With r²SCAN with HSE06 band edges, we obtain for tungsten incorporated on the lithium sublattice in ferroelectric LiNbO3 (space group #161) (remark: spin-orbit coupling matters here, and is left out; less sure for a partly filled d or f shell; the host's gap is unsure) a transition level above valence band (+1/-1) of 3.99 eV and a transition level below conduction band (+1/-1) of 1.04 eV.
With HISS, we obtain for Be on Si's site in diamond cubic Si (space group Fd-3m) (net spin 0 μB at charge 0 and 1 μB at charge -1) (remark: the spin is unsure; this method missed its lab check) a transition level above valence band (0/-1) of 0.14 eV and a transition level below conduction band (0/-1) of 1.28 eV. Experimentally, Si (Fd-3m) has a defect level above the valence band of 0.42 eV (for Be, acceptor).
Calculations on antimony incorporated on the silicon sublattice in β-Si3N4 (space group #176) with DD-RSH-CAM (remark: this method missed its lab check) yield a transition level above valence band (+1/-1) of 3.69 eV and a transition level below conduction band (+1/-1) of 3.19 eV.
With r²SCAN with HSE06 band edges, we obtain for manganese incorporated on the gallium sublattice in zinc indium gallium oxide (ZnInGaO4) (space group #160) (remark: less sure for a partly filled d or f shell; the host's gap may be too narrow; this method missed its lab check) a transition level above valence band (+1/0) of 1.03 eV and a transition level below conduction band (+1/0) of 1.99 eV.
Calculations on boron incorporated on the oxygen sublattice in corundum-type Ga2O3 with HSE (remark: an unsure finite-size correction; the host's gap may be too narrow) yield a transition level above valence band (+5/+3) of 2.08 eV and a transition level below conduction band (+5/+3) of 2.56 eV.
Calculations on sodium incorporated on the indium sublattice in indium aluminum nitride (InAl7N8) (space group #8) (an ordered alloy) with DD-RSH-CAM yield a transition level above valence band (-1/-2) of 2.59 eV and a transition level below conduction band (-1/-2) of 2.64 eV.
Calculations on O-site N in amorphous Ga-Zn mixed oxide ([Ga]:[Zn] = 2:1) (at an O site originally bonded to Ga at 1.85 Å, Ga at 1.90 Å, Ga at 1.90 Å) with r²SCAN (remark: a learned potential made the glass; not checked against measurements, and a related check on crystals missed; one site in one model) yield a transition level above valence band (+1/-1) of 0.76 eV.
Calculations on P on Mo's site in 3R-MoS2 (space group R3m) with r²SCAN+rVV10 with HSE06 band edges (remark: this method missed its lab check) yield a transition level above valence band (0/-1) of 0.36 eV and a transition level below conduction band (0/-1) of 1.07 eV.
Calculations on an oxygen–hydrogen defect pair (O_{i}–H_{i}) in alpha-quartz SiO2 (net spin 1 μB at charge 0 and 0 μB at charge -1, in a metastable form at charge 0) with HSE yield a transition level above valence band (0/-1) of 2.56 eV and a transition level below conduction band (0/-1) of 5.26 eV.
Calculations on Al on Hf's site next to a vacancy of O in HfO2 (space group Pca21) (in its lowest form at each charge) with DD-r²SCAN (remark: its two charges lie on unlike sites or axes; not checked against measurements) yield a transition level above valence band (+1/0) of 4.45 eV, a pressure coefficient of the transition level's height above the valence band (+1/0) of -40 meV/GPa and a pressure coefficient of the transition level's depth below the conduction band (+1/0) of 52 meV/GPa.
With HSE, we obtain for potassium incorporated on the silicon sublattice in GeSi3 (space group #115) (an ordered alloy, on the 2g site with 2 Si + 2 Ge neighbours at a mean 2.38 Å) (remark: may be too deep; a charge may not be stable; this method missed its lab check) a transition level above valence band (0/-2) of 0.89 eV and a transition level below conduction band (0/-2) of 0.03 eV.
With DD-r²SCAN, we obtain for fluorine incorporated on the carbon sublattice in 4H-SiC (on the quasi-cubic site of C, net spin 1 μB at charge 0 and 0 μB at charge -1, in a metastable form at charge -1) a transition level above valence band (0/-1) of 3.30 eV and a transition level below conduction band (0/-1) of 0.20 eV.
Calculations on Ni on Se's site in free-standing monolayer 1T-PtSe2 with HSE (remark: an unsure charge correction; such values missed their lab check) yield a transition level above valence band (-1/-2) of 2.25 eV, a transition level below conduction band (-1/-2) of -0.27 eV and a transition level relative to the vacuum level (-1/-2) of -3.88 eV.
With HSE, we obtain for a single Se atom adsorbed on a suspended 2H-WS2 monolayer (remark: depends on the cell's size; such values missed their lab check) a transition level above valence band (+1/0) of -0.27 eV, a transition level below conduction band (+1/0) of 2.63 eV and a transition level relative to the vacuum level (+1/0) of -6.39 eV.
Calculations on molybdenum incorporated on the magnesium sublattice in rutile MgF2 with r²SCAN with HSE06 band edges (remark: less sure for a partly filled d or f shell; an unsure finite-size correction; the host's gap may be too narrow) yield a transition level above valence band (+2/+1) of 2.67 eV and a transition level below conduction band (+2/+1) of 6.80 eV.
Calculations on rhodium incorporated on the lanthanum sublattice in hexagonal La2O3 with HSE (remark: less sure for a partly filled d or f shell; r2SCAN misplaces the host's 4f levels; the host's gap may be too narrow) yield a transition level above valence band (+5/+2) of 0.75 eV, a transition level below conduction band (+5/+2) of 4.52 eV, a transition level above valence band (+2/0) of 1.32 eV, a transition level below conduction band (+2/0) of 3.96 eV, a transition level above valence band (0/-1) of 2.19 eV and a transition level below conduction band (0/-1) of 3.09 eV.
Calculations on H on Ge's site in zinc-blende GeSi (space group F-43m) with G0W0@r²SCAN + r²SCAN relaxation energies (remark: a charge may not be stable; not converged with the cell's size; not checked against measurements) yield a transition level above valence band (+1/0) of 0.20 eV and a transition level above valence band (-1/-2) of 1.02 eV.
Calculations on silicon incorporated on the indium sublattice in indium aluminum arsenide (In3AlAs4) (space group #215) (an ordered alloy) with DD-RSH-CAM + a hydrogenic model with r²SCAN's band mass (remark: spin-orbit coupling matters here, and is left out; this method missed its lab check) yield a transition level above valence band (+1/0) of 1.15 eV and a transition level below conduction band (+1/0) of 0.00 eV.
With HSE, we obtain for nickel incorporated on the zirconium sublattice in m-ZrO2 (remark: less sure for a partly filled d or f shell; the host's gap may be too narrow; this method missed its lab check) a transition level above valence band (+2/+1) of 0.75 eV, a transition level below conduction band (+2/+1) of 4.51 eV, a transition level above valence band (+1/-1) of 1.21 eV, a transition level below conduction band (+1/-1) of 4.06 eV, a transition level above valence band (-1/-2) of 1.39 eV and a transition level below conduction band (-1/-2) of 3.88 eV.
With r²SCAN, we obtain for iridium incorporated on the indium sublattice in zincblende InP (space group #216) (net spin 2 μB at charge 0 and 3 μB at charge -1) (remark: the spin is unsure; this method missed its lab check) a transition level above valence band (0/-1) of 0.86 eV and a transition level below conduction band (0/-1) of 0.17 eV.
With HSE, we obtain for Cu interstitial inside the layer of free-standing monolayer 2H-MoTe2 (remark: such values missed their lab check) a transition level above valence band (+1/0) of 0.51 eV, a transition level below conduction band (+1/0) of 1.06 eV, a transition level relative to the vacuum level (+1/0) of -4.70 eV, a transition level above valence band (0/-1) of 1.13 eV, a transition level below conduction band (0/-1) of 0.44 eV and a transition level relative to the vacuum level (0/-1) of -4.08 eV.
With r²SCAN with HSE06 band edges, we obtain for gadolinium at a substitutional site in diamond-cubic Ge (space group #227) (remark: an unsure finite-size correction; not converged with the cell's size; spin-orbit coupling matters here, and is left out; a charge may not be stable; this method missed its lab check; 4f levels left out) a transition level above valence band (+1/-1) of 0.11 eV and a transition level below conduction band (+1/-1) of 0.65 eV.
With HSE, we obtain for molybdenum incorporated on the tantalum sublattice in B-Ta2O5 (space group #15) (remark: less sure for a partly filled d or f shell; the host's gap is unsure) a transition level above valence band (+1/0) of 2.87 eV and a transition level below conduction band (+1/0) of 1.89 eV.
With r²SCAN with HSE06 band edges, we obtain for Re on In's site in bixbyite In2O3 (space group Ia-3) (on the 24d site with 6 O neighbours at a mean 2.19 Å) (remark: a lower state may be missing; spin-orbit coupling matters here, and is left out; less sure for a partly filled d or f shell; the host's gap may be too narrow) a transition level above valence band (+3/+2) of 1.51 eV and a transition level below conduction band (+3/+2) of 1.09 eV.